Calculated properties

According to HSE06, Cd2FeSbO6 (space group P21/c) has a calculated band gap of 3.3 eV. According to r2SCAN+rVV10, intermetallic Y<sub>3</sub>NiSn<sub>3</sub> (space group C2/m) has a shear modulus of 43 GPa and a Young's modulus of 111 GPa. At the r²SCAN level, the (1 1 1) surface of Ta<sub>2</sub>O<sub>5</sub> (tantalum oxide) (space group C2) (remark: perhaps lowered by a distortion) shows a surface energy of 0.4 J/m2. According to r²SCAN, BaCuAs (barium copper arsenide) (space group P6<sub>3</sub>/mmc) has a density of 6.09 g/cm³, an energy above competing phases of -41 meV/atom, a cohesive energy of 3.84 eV/atom and a states at Fermi level of 0.06 per eV per atom. According to r²SCAN, the (1 1 0) surface of Mn<sub>2</sub>FeGe (manganese iron germanide) (space group F-43m) has a work function of 4.5 eV. According to Boltzmann equation in the hybrid HSE06, ordered CuAlSe<sub>1.5</sub>S<sub>0.5</sub> (space group C2) has a share of the lattice thermal conductivity that is tunnelling between modes at 300 K by the Boltzmann equation in HSE06 of 1.87 %, a ratio of the best direction's lattice thermal conductivity to the worst's at 300 K by the Boltzmann equation in HSE06 of 1.08, a lattice thermal conductivity in its worst direction at 300 K by the Boltzmann equation in HSE06 of 5.29 W/(m K), a mean width of the phonons, as a share of their frequency, at 300 K by the Boltzmann equation in HSE06 of 2.55 % and a mean lattice thermal conductivity in HSE06 at 300 K of 5.49 W/(m K). At the r²SCAN level, Sc3Al5O12 (space group Ia-3d) (remark: without LO-TO splitting) shows a highest zone-center phonon of 926 cm-1. At the r2SCAN+rVV10 level, C<sub>4</sub>O<sub>4</sub>Sr (space group I4/mcm) shows a volume of 12 Å³/atom.